| compound | symmetry | case | measured | theory | remark | result |
|---|---|---|---|---|---|---|
| Mg3Pt2PdGa3 | P-62m | - | - | PBEsol | - | density of states within about 0.2 eV of the Fermi level 0.383 states/eV per atom |
| YCo$_{9}$Si$_{2}$ | I4$_{1}$/amd | platinum dopant on a cobalt site ($\mathrm{Pt_{Co}}$) (12-fold site), 1 in every 18 substituted | - | PBEsol | - | lattice constant a 9.599 Å; lattice constant c 6.201 Å; mean distance from the doped site to its 12 nearest neighbours 2.613 Å; change in volume per atom 1.842 % |
| PdAuSn$_{6}$Sb$_{2}$ | - | (100) thin film, around 12 Å in thickness, indices relative to the ordered structure's axes, outermost Sn exchanged for Pb | - | BEEF-vdW | - | density of states within about 0.2 eV of the Fermi level 0.392 states/eV per atom |
| Mn$_{3}$WO$_{6}$ | R-3 | neutral antisite manganese on the tungsten sublattice ($\mathrm{Mn_{W}}$) (site 1 of 2), 40-atom simulation cell, with respect to the elemental phases | - | HSE06 | not the ground state; doubtful: it includes the strain energy of another functional's geometry | defect formation energy 3.18 eV |
| K2AgCoH6 | P-3m1 | neutral Co interstitial, 30-atom cell | - | PBEsol | - | calculated gap between filled and empty levels 0.033 eV; calculated widest gap near the Fermi level 0.221 eV |
| (010)-oriented vanadium dioxide surface | Cmcm | film 10.4 angstroms in thickness | - | r²SCAN | - | largest spin moment on one atom 1.341 μB |
| (100)-oriented Hg$_{3}$STe$_{2}$ surface | I-4m2 | film 6.7 angstroms in thickness | - | r²SCAN | - | calculated band gap 0.67 eV |
| CdSnSe$_{2}$ | P-1 | neutral antisite cadmium on the tin sublattice ($\mathrm{Cd_{Sn}}$) (site 2 of 2), 24-atom simulation cell, with respect to the elemental phases | - | PET-OMat-S+D3(BJ) (machine-learned potential) | - | defect formation energy -0.07 eV |
| Cd2HgSe2Te | Imm2 | As substituting for Te, 1 in 5 | - | SevenNet-0 (machine-learned potential) | - | substitution energy 0.68 eV |
| (110)-oriented YScInAl surface | F-43m | film 10.0 angstroms in thickness | - | r²SCAN | - | work function 3.47 eV |
| L12 PtNi3 | Pm-3m | (311) surface, 6.5 Å film | - | HISS | doubtful: it includes the strain energy of another functional's geometry | surface energy 1.45 J/m² |
| (010)-oriented Ge$_{4}$S$_{2}$SeTe surface | P2$_{1}$/m | film 5.9 angstroms in thickness | - | HSE06 | - | ionization potential 4.90 eV |
| Ba4AgZn | P4/mmm | - | - | PBEsol | - | density of states within about 0.4 eV of the Fermi level 1.012 states/eV per atom |
| Ruddlesden-Popper strontium orthotitanate | I4/mmm | molybdenum dopant on a titanium site ($\mathrm{Mo_{Ti}}$), 1 in every 5 substituted | - | r²SCAN | - | lattice constant a 3.910 Å; lattice constant c 12.57 Å; mean distance from the doped site to its 6 nearest neighbours 1.990 Å; change in volume per atom 0.989 % |
| SnTaVS$_{6}$ | Cm | two-dimensional (2D) nanosheet, 1 monolayer | - | r²SCAN+D3(BJ) | - | spin polarisation near the Fermi level 90.24 %; largest spin moment on one atom 1.673 μB |
| (110)-oriented Ta$_{8}$Nb$_{3}$ surface | C2/m | film 13.3 angstroms in thickness | - | r²SCAN | - | work function 4.12 eV |
| Ni3Sn2 | R-3m | (10-11) surface, 4.4 Å film | - | HSE06 | doubtful: it includes the strain energy of another functional's geometry | surface energy 1.30 J/m² |
| low-temperature orthorhombic sodium cyanide | Pmmn | - | NaCN (Fm-3m): formation enthalpy = -22.47 kcal/mol (298 K) | HSE06 | - | energy of formation -0.21 eV per atom |
| (010)-oriented Rb$_{2}$AgCl$_{7}$ surface | C2/m | film 10.3 angstroms in thickness | - | HSE06 | - | electron affinity 6.01 eV |
| ScSbSeTe$_{2}$ | C2/m | - | - | HSE06+D3 | - | mean electron mass 0.50 electron masses |
| Ag$_{2}$CdSiS$_{4}$ | I-42m | - | - | PBEsol | - | bulk modulus 69 GPa |
| GeSi$_{2}$ | P-3m1 | phosphorus dopant on a germanium site ($\mathrm{P_{Ge}}$) (next to 4 Ge), 1 in every 16 substituted | - | HSE06 | - | calculated widest gap near the Fermi level 0.545 eV; calculated gap between filled and empty levels 0.000 eV |
| Ti$_{3}$Pt$_{3}$Ge$_{2}$Si | P-62m | - | - | r²SCAN | - | volume 15.3 Å³ per atom |
| Y4S3O4 | Amm2 | F substituting for O (site 2 of 3), 1 in 12 | - | PBEsol | doubtful | substitution energy 0.42 eV |